DFT results

crystal	symmetry	functional	result
monoclinic AgIn2Po3I	Cm	r2SCAN+rVV10	electron density-of-states effective mass 0.11 m_0; NC (300 K) 9.4e+17 cm⁻³; energy separation to the next conduction band 0.65 eV; hole effective mass 0.45 m_0; valence-band density-of-states effective mass 1.4 m_0; NV (300 K) 4.2e+19 cm⁻³
trigonal BaZn2F6	P-31m	r²SCAN	electron density-of-states effective mass 0.53 m_0; NC (300 K) 9.7e+18 cm⁻³; energy separation to the next conduction band 2.73 eV; hole effective mass 12 m_0; valence-band density-of-states effective mass 16 m_0; NV (300 K) 1.6e+21 cm⁻³
orthorhombic C11H8N2	Fdd2	r2SCAN+rVV10	electron density-of-states effective mass 14 m_0; NC (300 K) 1.3e+21 cm⁻³; energy separation to the next conduction band 0.00 eV; hole effective mass 9.3 m_0; valence-band density-of-states effective mass 10 m_0; NV (300 K) 8.2e+20 cm⁻³
monoclinic Ga2TeS2	Cc	r²SCAN	electron density-of-states effective mass 0.24 m_0; NC (300 K) 2.9e+18 cm⁻³; energy separation to the next conduction band 0.42 eV; hole effective mass 1.0 m_0; valence-band density-of-states effective mass 2.0 m_0; NV (300 K) 7.2e+19 cm⁻³
monoclinic K3Ca2NbO6	C2/m	r²SCAN	electron density-of-states effective mass 1.7 m_0; NC (300 K) 5.5e+19 cm⁻³; energy separation to the next conduction band 0.27 eV; hole effective mass 4.7 m_0; valence-band density-of-states effective mass 13 m_0; NV (300 K) 1.2e+21 cm⁻³
monoclinic Rb2TbErSe4	P2/m	r2SCAN+rVV10	electron density-of-states effective mass 1.2 m_0; NC (300 K) 3.2e+19 cm⁻³; energy separation to the next conduction band 0.00 eV; hole effective mass 0.70 m_0; valence-band density-of-states effective mass 1.4 m_0; NV (300 K) 4.2e+19 cm⁻³
monoclinic LiSr2PuO6	P2_1/c	r²SCAN	electron density-of-states effective mass 17 m_0; NC (300 K) 1.8e+21 cm⁻³; energy separation to the next conduction band of the same spin 0.00 eV; hole effective mass 4.9 m_0; valence-band density-of-states effective mass 7.5 m_0; NV (300 K) 5.2e+20 cm⁻³
trigonal In3SeBr7	P3m1	r2SCAN+rVV10	electron density-of-states effective mass 0.42 m_0; NC (300 K) 6.7e+18 cm⁻³; energy separation to the next conduction band 0.00 eV; hole effective mass 4.7 m_0; valence-band density-of-states effective mass 11 m_0; NV (300 K) 8.7e+20 cm⁻³
tetragonal GdBiCu2O2Se2	P4mm	r²SCAN	electron density-of-states effective mass 0.25 m_0; NC (300 K) 3.1e+18 cm⁻³; energy separation to the next conduction band of the same spin 1.27 eV; hole effective mass 1.8 m_0; valence-band density-of-states effective mass 10 m_0; NV (300 K) 7.9e+20 cm⁻³
tetragonal CaAl2Te4	I422	r2SCAN+rVV10	electron density-of-states effective mass 0.30 m_0; NC (300 K) 4.1e+18 cm⁻³; energy separation to the next conduction band 1.23 eV; hole effective mass 0.55 m_0; valence-band density-of-states effective mass 1.7 m_0; NV (300 K) 5.5e+19 cm⁻³
monoclinic K3Sr2NpS6	C2/m	r2SCAN+rVV10	electron density-of-states effective mass 8.2 m_0; NC (300 K) 5.9e+20 cm⁻³; energy separation to the next conduction band of the same spin 0.00 eV; hole effective mass 8.1 m_0; valence-band density-of-states effective mass 8.9 m_0; NV (300 K) 6.7e+20 cm⁻³
monoclinic LiTmIn2Cl6	P2_1/c	r2SCAN+rVV10	electron density-of-states effective mass 1.1 m_0; NC (300 K) 3e+19 cm⁻³; energy separation to the next conduction band 0.00 eV; hole effective mass 1.8 m_0; valence-band density-of-states effective mass 3.3 m_0; NV (300 K) 1.5e+20 cm⁻³
monoclinic C7H6N2S3	P2_1/c	r2SCAN+rVV10	electron density-of-states effective mass 8.5 m_0; NC (300 K) 6.2e+20 cm⁻³; energy separation to the next conduction band 0.00 eV; hole effective mass 1.7 m_0; valence-band density-of-states effective mass 2.1 m_0; NV (300 K) 7.7e+19 cm⁻³
monoclinic CsTl2NbBr8	P2/m	r2SCAN+rVV10	electron density-of-states effective mass 3.9 m_0; NC (300 K) 1.9e+20 cm⁻³; energy separation to the next conduction band 0.03 eV; hole effective mass 0.90 m_0; valence-band density-of-states effective mass 1.7 m_0; NV (300 K) 5.6e+19 cm⁻³
orthorhombic ZnInCrS4	Imma	r²SCAN	electron density-of-states effective mass 1.5 m_0; NC (300 K) 4.7e+19 cm⁻³; energy separation to the next conduction band of the same spin 0.00 eV; hole effective mass 1.2 m_0; valence-band density-of-states effective mass 2.0 m_0; NV (300 K) 7.3e+19 cm⁻³
orthorhombic K3In2As3	Cmce	r2SCAN+rVV10	electron density-of-states effective mass 0.16 m_0; NC (300 K) 1.6e+18 cm⁻³; energy separation to the next conduction band 0.29 eV; hole effective mass 3.3 m_0; valence-band density-of-states effective mass 4.0 m_0; NV (300 K) 2e+20 cm⁻³
tetragonal Tl4CrI6	P4/mnc	r2SCAN+U+rVV10	electron density-of-states effective mass 0.53 m_0; NC (300 K) 9.8e+18 cm⁻³; energy separation to the next conduction band of the same spin 0.24 eV; separation between the spin-up and spin-down conduction band minima 0.95 eV; hole effective mass 7.9 m_0; valence-band density-of-states effective mass 8.0 m_0
rhombohedral Mg4HgS5	R3m	r²SCAN	electron density-of-states effective mass 0.31 m_0; NC (300 K) 4.3e+18 cm⁻³; energy separation to the next conduction band 1.50 eV; hole effective mass 1.1 m_0; valence-band density-of-states effective mass 2.4 m_0; NV (300 K) 9.2e+19 cm⁻³
monoclinic Cr(BF4)F	C2/c	r2SCAN+U	electron density-of-states effective mass 3.8 m_0; NC (300 K) 1.9e+20 cm⁻³; energy separation to the next conduction band of the same spin 0.43 eV; separation between the spin-up and spin-down conduction band minima 1.61 eV; hole effective mass 23 m_0; valence-band density-of-states effective mass 12 m_0
Sr4Ta2O9	P63/m	r²SCAN	electron density-of-states effective mass 1.1 m_0; NC (300 K) 3e+19 cm⁻³; energy separation to the next conduction band 0.00 eV; hole effective mass 6.9 m_0; valence-band density-of-states effective mass 12 m_0; NV (300 K) 1.1e+21 cm⁻³
trigonal CsKTeO3	P-3m1	r²SCAN	electron density-of-states effective mass 2.5 m_0; NC (300 K) 1e+20 cm⁻³; energy separation to the next conduction band 0.71 eV; hole effective mass 4.2 m_0; valence-band density-of-states effective mass 13 m_0; NV (300 K) 1.2e+21 cm⁻³
GeF4	I4/mmm	r2SCAN+rVV10	electron density-of-states effective mass 0.67 m_0; NC (300 K) 1.4e+19 cm⁻³; hole effective mass 2.9 m_0; valence-band density-of-states effective mass 5.4 m_0; NV (300 K) 3.2e+20 cm⁻³; energy spacing of the two uppermost valence bands 0.12 eV
orthorhombic Cs5Au2OI	Immm	r2SCAN+rVV10	electron density-of-states effective mass 1.9 m_0; NC (300 K) 6.6e+19 cm⁻³; energy separation to the next conduction band 0.12 eV; hole effective mass 1.1 m_0; valence-band density-of-states effective mass 5.9 m_0; NV (300 K) 3.6e+20 cm⁻³
Rb2SnCl4F2	C2/m	r2SCAN+rVV10	electron density-of-states effective mass 0.96 m_0; NC (300 K) 2.4e+19 cm⁻³; energy separation to the next conduction band 3.11 eV; hole effective mass 2.0 m_0; valence-band density-of-states effective mass 5.0 m_0; NV (300 K) 2.8e+20 cm⁻³